When a slab model of the antipolar orthorhombic Pbca Hf0.5Zr0.5O2 (001) surface (free-standing, 6 cation layers) (orientation referred to a 10.0 × 5.2 × 5.1 Å cell, alternate Hf and Zr planes, clean slab, 2 Y replacing Hf and 1 O vacancy per 53 Å² lateral cell, dopants at the surface cation layer) is calculated with r²SCAN+rVV10 (remark: not checked against measurements; includes a lasting rearrangement of the host), the solution energy (taking up bixbyite Y2O3 and giving off monoclinic HfO2) is -0.374 eV per Y and the change on doping in the vacuum-level step (face near the dopants minus far face) is -0.11 eV.
We ran r²SCAN+rVV10 on a slab model of the antipolar orthorhombic Pbca HfO2 (001) surface (free-standing, 6 cation layers) (planes indexed in a 10.0 × 5.2 × 5.0 Å lattice, bare surfaces, 2 yttrium replacing hafnium and 1 oxygen vacancy per 52 Å² cell, dopants in the middle of the film) (remark: not checked against measurements; includes a rearrangement of a face) and found that its solution energy (taking up bixbyite Y2O3 and giving off monoclinic HfO2) is 0.399 eV per Y and its magnitude of the change on doping in the vacuum-level step is 1.18 eV.